Computed values

Ta(CH₃)Br₄/Al₃Ta(110) (Al-terminated) by rev-vdW-DF2 (remark: this method missed its lab check) => formation energy referenced to solid Ta and gas-phase HBr, CH₄ and H₂ -4.47 eV
gaseous AlMe(PH3)⁻, doublet, anion of: methyl(phosphine)aluminium by ωB97X-D3(BJ) (remark: more diffuse functions might bind the anion more; the ion is at best metastable) => ZPVE 1.612 eV
gas-phase dissociation Al(iBu) → Al + iBu by r²SCAN-D4//ωB97X-D3(BJ) (remark: not checked against measurements) => BDE(0 K) 2.54 eV
loss of CO from Rh(CO)(NO) to give Rh(NO) in the gas phase by PBE0-D3(BJ)//ωB97X-D3(BJ) (remark: not checked against measurements) => BDE(0 K) 2.06 eV
Si(100)-(2×1), with one H on each dimer atom, etch step H(g) → H (on the site's own Si), with the surface's Ge-Si parted (the first reaction of H• near the Si-Si dimer bond of (*Ge)2(*SiH)SiH; Ge in place of two of the site's Si neighbours), 1.18 nm² cell by HSE06-D3(BJ)//r²SCAN+rVV10 with a CCSD(T) cluster correction (remark: not checked against measurements) => reaction energy ΔEr from the isolated reactants to the product -1.07 eV
bare wurtzite ZnO(10-10), surface Zn atom (bonded to 3 O, and to N of the adsorbate; 0.1 Å above the adsorbate-free surface's top heavy atom) beside the adsorbed product of the step SiMe3(NMe2) → SiMe3* + NMe2*, coverage 0.75 per nm² by r²SCAN+rVV10 (remark: the product may have lower forms) => minimum Zn–O bond length 1.94 Å, largest bonded Zn–O distance 2.01 Å, length of the Zn-N bond to the adsorbed species 2.05 Å
gas-phase reaction Ir(C5Me5)(CO)2 → Ir(C5Me5)(CO) + CO by CCSD(T)//PBE0-D3(BJ) (remark: not checked against measurements; a ground state's spin is unsure) => bond dissociation enthalpy at 298 K 276.8 kJ mol⁻¹
Cu(100) with one top-layer Cu atom replaced by B by rev-vdW-DF2 => height h of B above the top atoms of the bare surface -0.51 Å, distance of B from the ideal lattice position 0.51 Å, closest boron–copper contact distance 2.16 Å, q_Bader(B) -0.26 e, greatest distance moved by a host atom 0.49 Å
Li₂PtH₂ (space group Immm), r²SCAN geometry, a < b < c setting by r²SCAN + Boltzmann transport with a constant mean free path (remark: this method missed its lab check; the mean Hall coefficient's sign depends on the scattering that is assumed; so anisotropic that a polycrystal's value can lie far from the mean; numerically unsure, as it hardly conducts in one direction) => initial slope dρ_H/dB of the ordinary Hall resistivity for B ∥ a at 295 K (negative if electron-like) -8.06 ×10⁻¹⁰ m³/C, ordinary Hall coefficient R0 at 295 K in a weak field parallel to b (negative for electron-like carriers) 2.97 ×10⁻¹⁰ m³/C, ordinary weak-field Hall coefficient at 295 K with the field along the c axis (negative for electron-like carriers) 0.037 ×10⁻¹⁰ m³/C, direction-averaged ordinary low-field Hall coefficient RH at 295 K (negative for electrons) -1.69 ×10⁻¹⁰ m³/C
Ni diffusion along the Σ9 (114)[1-10] symmetric tilt grain boundary in bcc W by DFT-r2SCAN (remark: this method missed its lab check) => relative energy of substitutional Ni, referenced to the most stable Ni state there 0.00 eV, energy difference between the substitutional Ni–vacancy pair on W sites and the most stable state of Ni there 1.83 eV, ΔE of the Ni interstitial or interstitialcy vs. the most stable Ni configuration there 0.06 eV
monoclinic (P21/c) HfO2 with Al on 6.25% of the cation sites, compensating vacancies on 1.56% of the O sites and uncompensated vacancies on 1.56% of the O sites, stress-free, one quasi-random Hf30Al2O62 cell by DFT-r2SCAN (remark: not checked against measurements) => energy relative to the polar orthorhombic Pca2_1 phase -39.8 meV per formula unit
perovskite compound CaHfO₃, coherent (111) film at +2% biaxial strain, one P21/c domain, pseudocubic axes a, b, c from shortest to longest, 0 K, strain held constant by r²SCAN+rVV10 with PBEsol's Born charges and ε∞ (remark: not checked against measurements) => out-of-plane dielectric constant between fields of ±1 MV/cm 29.5, through-thickness polarization induced by a 1 MV/cm field 2.52 μC/cm², ESD (1 MV/cm, field normal to film) 1.27 J/cm³
uncovered (110) face of molybdenum, band of the up-and-down vibration of H bonded to three Mo (mixed with the in-plane vibration of H bonded to three Mo; one mode per cell) at the reacting site before the step Cl* + H* → HCl (earlier: HCl dissociates at a bond to H), A_cell = 1.1 nm² by r²SCAN+rVV10 => relative contribution of the named vibration to the band 69 %
gas-phase Rh(CH₂CHCH₂)₃···Al(C₂H₅)₃ adduct formed prior to ligand exchange to Rh(CH₂CHCH₂)₂(C₂H₅) and Al(CH₂CHCH₂)(C₂H₅)₂, S = 0 by ωB97M-V//ωB97X-D3(BJ) (remark: not checked against measurements) => ΔH(298 K) relative to separated reactants -36.7 kJ mol⁻¹
monoclinic hafnium oxide, complex formed by an interstitial N atom and an interstitial H atom, net magnetization 0 μB (q = 0), 1 μB (q = -1) by HISS (remark: one charge is never the lowest (negative U); this method missed its lab check) => acceptor level (0/-) above Ev 4.52 eV, acceptor level (0/-) below Ec 2.06 eV
amorphous In-Ga-Zn-O (In:Ga:Zn = 4:1:1), In atom (bonded to 6 O at 2.09 to 2.40 Å), pristine, quenched model 3 by HSE06 on r²SCAN geometries (remark: such values missed their lab check, which had only other elements; a learned potential made the glass) => C_Q(¹¹⁵In) -125 MHz